Calculations on the Rh Σ5(310) GB with S_i (site 1) + B_i (site 2) with PET-MAD (a learned potential) yield a segregation energy per defect of -1.49 eV and an excess volume of 0.946 Å.

Calculations on a (11-22) grain boundary in Ru with S in hole 1 with LDA (VASP, on a learned potential's structure) yield a segregation energy per defect of -0.854 eV and a boundary energy of 0.3 J/m².

With PET-MAD (a learned potential, grain ang: 19, relaxed ang: 14), we obtain for a Σ11(113) grain boundary in Cu with O at interstitial site 1 (3-fold supercell) a segregation energy per defect of -0.676 eV, a boundary energy of 0.00591 J/m² and an excess volume of 0.309 Å.

With r²SCAN, we obtain for a Σ5(210) grain boundary in Cu with S at interstitial site 1 (2-fold supercell) a segregation energy per defect of -1.01 eV, a boundary energy of 0.443 J/m², an excess volume of 0.810 Å and a specific resistance of 0.649 fΩ m².

Calculations on a Σ11(113) molybdenum grain boundary containing an interstitial oxygen impurity at site 1 with PET-MAD (a learned potential) yield a segregation energy per defect of -2.02 eV, a boundary energy of 0.788 J/m² and an excess volume of 0.303 Å.

With r²SCAN, we obtain for the Mo Σ17(334) GB with S interstitials at both site 1 and site 3 a segregation energy per defect of -2.45 eV, a boundary energy of -0.669 J/m², an excess volume of 0.981 Å and a specific resistance of 1.334 fΩ m².

With r²SCAN, we obtain for the Si-doped Ir Σ11(113) grain boundary (substitution at the loose site) a segregation energy per defect of -0.269 eV, a boundary energy of 0.246 J/m², an excess volume of 1.22 Å and a specific resistance of 1.124 fΩ m².

Calculations on the Cu Σ7(123) GB with one vacancy at the expanded site and one at the compressed site with r²SCAN yield a segregation energy per defect of -1.16 eV, a boundary energy of 0.98 J/m², an excess volume of 0.268 Å and a specific resistance of 0.1559 fΩ m².